Calculated properties

| Compound | System | Method | Remark | Result |
|---|---|---|---|---|
| amorphous HfO2 with 6.7 OH per nm² | surface Hf atom (bonded to 6 O, and to O of the adsorbate; 3.0 Å below the adsorbate-free surface's top heavy atom) beside the adsorbed product of the step O-H* + MoO2Cl2 → O-MoO2Cl* + HCl, coverage 0.84 per nm² | HSE06 ΔSCF on r2SCAN+rVV10 geometries | its lab check passed, but had no case like this; one small patch, and a learned potential made the glass; its calibration, in a metal, may not carry over; the product may have lower forms; less sure for a transition metal in a compound | Hf 4f7/2 XPS binding energy referred to the vacuum level of the surface before adsorption and calibrated to a single measured peak 21.02 eV |
| (0001)-oriented β-Si₃N₄ with surface concentrations of 6.0 × 10¹⁴ NH₂/cm² and 6.0 × 10¹⁴ NH/cm² | Hf atom (in Br3Hf; bonded to 3 Br, and to 4 N of the surface) of the adsorbed product of the step N-H* + HfBr4 → N-HfBr3* + HBr, at a coverage of 0.67/nm² | r2SCAN ΔSCF on r2SCAN+rVV10 geometries | its lab check passed, but had no case like this; its calibration, in a metal, may not carry over; the product may have lower forms; less sure, as electrons probably drifted into a level that the hole pulls down; less sure for a transition metal in a compound | Hf 4f7/2 XPS binding energy referred to the vacuum level of the surface before adsorption and calibrated to a single measured peak 20.27 eV |
| a-SiO₂ with OH coverage of 4.1 nm⁻² | Hf atom (in a molecule with no bond to the surface; bonded to 12 C) of intact adsorbed HfCp2Me2, at a coverage of 0.69/nm² | HSE06 ΔSCF on r2SCAN+rVV10 geometries | its lab check passed, but had no case like this; one small patch, and a learned potential made the glass; the surface is metastable, as it has a lower form; its calibration, in a metal, may not carry over; less sure for a transition metal in a compound | Hf 4f7/2 XPS binding energy referred to the vacuum level of the surface before adsorption and calibrated to a single measured peak 20.60 eV |
| clean Mo(110) surface | Hf atom (bonded to 4 O, and to Mo of the surface) of intact adsorbed Hf(OMe)4, at a coverage of 0.89/nm² | PBEsol ΔSCF on r2SCAN+rVV10 geometries | its lab check passed, but had no case like this; its calibration, in a metal, may not carry over; less sure for a transition metal in a compound | Hf 4f7/2 binding energy (referenced to the Fermi level, calibrated to one measured line) 14.96 eV |